Calculated properties

a-InZnO (In:Zn = 5:1), In atom (neighbours O at 2.11, 2.19, 2.24, 2.39 and 2.45 Å; H at 1.77 Å; nearest metal In at 3.30 Å; 1.77 Å from the defect) at an O vacancy holding two H (charge 0; as two H on metals; the missing O was bonded to 2 In and 1 Zn; nearest metals Zn at 1.9 Å, In at 2.2 Å, In at 2.4 Å, Zn at 3.2 Å and In at 3.4 Å)
functional: r2SCAN
remark: such values missed their lab check, which had only other elements; a learned potential made the glass; the structure isn't a minimum in HSE06
indium-115 quadrupolar coupling C_Q: -397 MHz
η (EFG): 0.15

baddeleyite-type HfO2, Ta atom occupying a Hf lattice site complexed with a Ba atom occupying a Hf lattice site, in its lowest form at each charge
functional: r2SCAN
remark: the supercell may bias an open shell's anisotropy; not checked against measurements
lowest principal value of the elastic dipole tensor for q = -2, EF = E_VBM (positive = expansive): 14.6 eV
intermediate principal double-force moment of the defect (elastic dipole, positive = expansive), charge -2, Fermi level at the top of the valence band: 23.5 eV
largest eigenvalue of the defect force-dipole tensor at charge -2, with the Fermi level at the valence band edge (positive when the defect expands the lattice): 34.6 eV

aluminum on the indium site with added fluorine near the interface of a-HfO2 on a-In2O3, 0.3 Å into the amorphous In2O3 from interface 1
functional: HISS
remark: one site in one model; the passivant doesn't stay bonded at the defect; includes a wider rearrangement of the stack; its depth differs with its charge; not checked against measurements
fluorine binding energy (positive when bound, relative to the free atom) for EF at the top of the valence band of amorphous In2O3: 2.83 eV

amorphous Ga-Zn oxide (Ga:Zn = 1:2), Ga atom (bonded to 4 O at 1.82 to 1.86 Å) (the higher in coupling of 2 such), defect-free, quenched sample 3
functional: r2SCAN with semicore states
remark: such values missed their lab check; a learned potential made the glass
⁷¹Ga quadrupole coupling constant (C_Q): 12.0 MHz

cobalt silicide (CoSi) (space group P213), Cl bound to the Co vacancy
functional: r2SCAN
remark: not checked against measurements; the small cell strains the interstitial, raising its energy
log10 of the vacancy concentration per host atom required to trap 50% of the Cl at 100 °C: -50.4
log10 of the vacancy concentration per host atom required to trap 50% of the Cl at 400 °C: -28.3
log10 of the vacancy concentration per host atom required to trap 50% of the Cl at 800 °C: -18.1

amorphous In-Ga-Zn oxide (In:Ga:Zn = 5:1:6), In atom (neighbours O at 2.10, 2.15, 2.27, 2.29 and 2.38 Å; H at 2.02 Å; nearest metal In at 3.31 Å; 2.02 Å from the defect) at an O vacancy holding one H (charge 0; as H on metal; the missing O was bonded to 2 In and 2 Zn; nearest metals In at 1.6 Å, In at 2.1 Å, Zn at 2.3 Å, Zn at 3.1 Å and Zn at 3.5 Å)
functional: r2SCAN
remark: not checked against measurements; a learned potential made the glass; it may ionize in a larger cell; this method's Ga and In couplings were 30 to 70% too small in two measured radicals; the isotropic part lacks core polarization; this form is never the stable one in HSE06
a_iso(¹¹⁵In): 45.1 MHz
smallest-magnitude principal value of the ¹¹⁵In hyperfine tensor: 39.1 MHz
principal value of A(¹¹⁵In) with the second-largest magnitude: 39.9 MHz
principal hyperfine parameter Aii of ¹¹⁵In (largest in magnitude): 56.2 MHz

a-GaZnO (Ga:Zn = 5:1), O atom (bonded to 1 Ga and 2 Zn; 2.58 Å from the defect) at interstitial H (charge -1; as a hydroxyl; nearest metals Ga at 2.4 Å, Ga at 2.6 Å, Zn at 2.7 Å, Ga at 3.0 Å and Ga at 3.2 Å)
functional: r2SCAN
remark: not checked against measurements; a learned potential made the glass; metals trap two of the electrons; includes a lasting rearrangement of the glass; without the cell's charged background, about 0.2 eV higher per unit of positive charge; with the core hole its sign may differ
initial-state oxygen 1s core-electron binding energy minus its mean value in the film without defects: -0.38 eV
initial-state oxygen 1s core-electron binding energy minus that of the same atom without the defect: 0.19 eV

alpha-quartz SiO2 (space group P3221), N atom occupying an O lattice site complexed with a Hf atom occupying a Si lattice site, in its lowest form at each charge
functional: HSE06
remark: not checked against measurements
relaxation volume in charge state +1 with the Fermi level at the valence band maximum: 10.6 Å³
relaxation volume of the defect with charge +1, electron chemical potential at the CBM: 27.4 Å³

tantalum nitride (Ta4N3) (space group I4/mmm), Li atom occupying a Ta lattice site, vacancy-ordered rock-salt structure, the lowest of the inequivalent sites
functional: PBEsol on r2SCAN geometries
remark: not checked against measurements
heat of solution of lithium (references: bulk Li and bulk Ta): -0.26 eV

antipolar orthorhombic Pbca Hf0.5Zr0.5O2 with a gadolinium cation fraction of 12.5% and a compensating oxygen-vacancy concentration of 3.12% of O sites, clamped to the polar phase's (111) plane at 0% biaxial strain, in its own lowest orientation, one quasi-random Hf14Zr14Gd4O62 cell
functional: r2SCAN+rVV10
remark: not checked against measurements
energy relative to the polar o-phase (Pca2_1) film: -2.6 meV per formula unit

Ni(iPr-dad)2 adsorbed on Ni/Si-terminated NiSi(111) precovered with 3.9 CH3 per nm², 1.54 nm² cell, iPr-dad: 1,4-diisopropyl-1,4-diazabutadiene
functional: r2SCAN+rVV10//rev-vdW-DF2
remark: the same calculation in rev-vdW-DF2 missed its lab check on clean surfaces; it binds differently on the clean surface
ΔΔE_ads vs. clean surface (positive = weaker binding): 1.15 eV

Ge(111), with one H on each top Ge atom, after replacing 4.8 H per nm² by F, reaction H(surface) + HF(g) → F(surface) + H2(g), 1.25 nm² cell
functional: r2SCAN+rVV10
remark: this method missed its lab check on metals
avg. reaction energy, zero to current coverage: -0.34 eV
mean reaction energy between 2.4 nm⁻² and this coverage: -0.29 eV

rearranged form of amorphous Si3N4 with NH2 and NH, one impact of a neutral 35 eV Ar atom, incident along the normal, aimed at a point 0.1 Å from the highest Si atom, on a line that passes 0.60 Å from H 0.7 Å above the top and 0.66 Å from N at the top, slab at 0 K
functional: r2SCAN molecular dynamics
remark: not checked against measurements; one trajectory, not a mean; a learned potential made the glass
exit angle of the scattered Ar from the surface normal: 20 degrees
θ_scat of reflected Ar (measured from the incident direction): 160 degrees

K on Ir's site in amorphous Ir45Ta55, mean over sites
functional: PBEsol on r2SCAN geometries
remark: not checked against measurements; a learned potential made the glass; only 2 sites gave a value
site-substitution energy against elemental bulk K and Ir: 6.42 eV

amorphous In-Zn oxide (In:Zn = 1:5), O atom (bonded to 1 In and 2 Zn; 3.05 Å from the defect) at interstitial H (charge -1; as a hydroxyl; nearest metals Zn at 2.3 Å, Zn at 2.5 Å, Zn at 2.5 Å, Zn at 2.5 Å and In at 2.8 Å)
functional: HSE06 on r2SCAN geometries
remark: such values missed their lab check; a learned potential made the glass; it may ionize in a larger cell; metals trap two of the electrons, and in HSE06 such forms are almost never as stable as charge +1; includes a lasting rearrangement of the glass
C_Q(¹⁷O): 3.68 MHz

NiAl (space group Pm-3m), La on Ni's site
functional: PBEsol on r2SCAN geometries
remark: not checked against measurements; may not be converged with the cell's size
heat of solution of lanthanum (references: bulk La and bulk Ni): 5.72 eV